DFT results

* Ti2Ba2O5 in P4/mmm, No. 123, neutral Ba vacancy (VBa) (8-fold site), relative to the pure elements, supercell of 36 atoms: PET-MAD-S 1.6 (machine-learned potential) formation energy 3.29 eV
* AlIn2Zr3 in P4/mmm, No. 123: optB88-vdW density of states within about 0.4 eV of the Fermi level 0.705 states/eV per atom
* βII-MnLi2SiO4, Bi substitutional on Mn (BiMn), on 1 of 4 sublattice sites: GGA-PBEsol theoretical widest gap near the Fermi level 1.263 eV, theoretical gap between filled and empty levels 0.510 eV
* Pd9TaSb2 in P4/mmm, No. 123, neutral Sb vacancy (VSb), 24-atom host supercell: r²SCAN density of states within about 0.4 eV of the Fermi level 0.411 states/eV per atom
* Ge2Sb2Se5 in P-3m1, No. 164, sheet, 1 monolayer: r²SCAN electron affinity 4.54 eV
* Mg2BaSi2 in I4/mmm, No. 139, La substitutional on Ba (LaBa), on 1 of 5 sublattice sites: GGA-PBEsol substitution energy -0.20 eV
* Ga6Te4SeS, neutral antisite S on the Te sublattice (STe) (site 4 of 4) in a sheet, 60-atom host supercell: r²SCAN+D4 (remark: doubtful) electron affinity 3.69 eV
* GaCr3V4 in P4/mmm, No. 123, neutral Cr vacancy (Vac_Cr) (site 1 of 3), 32-atom host supercell: HSE density of states within about 0.4 eV of the Fermi level 0.491 states/eV per atom
* Ba7Sb4O in C2/m, No. 12: HSE theoretical smallest direct gap 1.757 eV
* Ti5Nb3CN7 in Cm: optB88-vdW density of states within about 0.4 eV of the Fermi level 0.421 states/eV per atom
* NbHf2TiC4(11-20) surface in R3m, No. 160, 6.4 Å thick film: GGA-PBEsol density of states within about 0.2 eV of the Fermi level 0.427 states/eV per atom
* ordered Hf0.5Ti0.5NiSi in Pmn2_1, No. 31, neutral Hf vacancy (VHf), 24-atom host supercell: SOGGA density of states within about 0.4 eV of the Fermi level 0.684 states/eV per atom
* Ir2HfY in Immm, No. 71: MACE-MPA-0 (machine-learned potential) (remark: doubtful) shear modulus (Hill average) 31.32 GPa, Young's modulus (Hill average) 88.40 GPa, elastic constant C11 193.0 GPa, elastic constant C12 152.9 GPa, elastic constant C44 42.24 GPa, Poisson's ratio (Hill average) 0.411
* ordered HfSe1.5Te0.5 in P3m1, No. 156, P substitutional on Te (PTe) (site 1 of 2), on 1 of 8 sublattice sites: MACE-MPA-0 (machine-learned potential) (remark: doubtful: it includes the strain energy of another functional's geometry) substitution energy 0.65 eV
* NiAgCu5 in R3m, (11-20) surface, 5.2 Å film: GGA-PBEsol surface energy 1.75 J/m²
* Cu5Ge(100) surface in C2/m, No. 12, 7.6 Å thick film: r²SCAN work function 4.17 eV